Ti2Cu (I4/mmm), (103) surface, ending in Ti2Cu over Ti2Cu by r²SCAN => directionally averaged tensile surface stress 1.9 N/m
MnYBa₃S₆ (#167), (112̄0) slab, outermost layer 2 Ba, subsurface 2 S by r2SCAN+rVV10 => directionally averaged tensile surface stress 0.2 N/m
Ba₅P₉ (#43), (100) slab, outermost layer P, subsurface P, P and P by r2SCAN+rVV10 => directionally averaged tensile surface stress 0.4 N/m
Cu3Ti-type SnCu₃, (010) slab, outermost layer half a layer of Cu, subsurface CuSn by r²SCAN => directionally averaged tensile surface stress 1.0 N/m
antiperovskite tetrairon mononitride, (111) slab, outermost layer half a layer of N, subsurface 4 Fe by r²SCAN => directionally averaged tensile surface stress 1.5 N/m
SnNb5Se8 (C2/m), (31-3) surface, ending in Nb (out of NbSe2) over Se, Se, 2 Se (out of NbSe2) and SnNb3 by r²SCAN => directionally averaged tensile surface stress 0.3 N/m
Ru₂O₅ (#15), (201̄) slab, outermost layer O (out of 5 O), subsurface half a layer of Ru, 4 O (out of 5 O) and 2 Ru by r²SCAN => directionally averaged tensile surface stress -1.2 N/m
Al₂Sr₃P₄ (#15), (110) slab, outermost layer AlP, subsurface Sr by r²SCAN => directionally averaged tensile surface stress 0.9 N/m
monoclinic niobium(IV) telluride, (401̄) slab, outermost layer Te, subsurface Te, Te, Nb and Nb by r2SCAN+rVV10 => directionally averaged tensile surface stress 0.5 N/m
IrCo₃Sc₂ (#166), (0001) slab, outermost layer half a layer of Ir, subsurface Sc by r²SCAN => directionally averaged tensile surface stress 2.7 N/m
BeZn₂O₃ (#44), (110) slab, outermost layer half a layer of O, subsurface Zn by r²SCAN => directionally averaged tensile surface stress 1.3 N/m
HgCu₂GeTe₂Se₂ (#5), (100) slab, outermost layer half a layer of Cu, subsurface Te by r2SCAN+rVV10 => directionally averaged tensile surface stress 0.3 N/m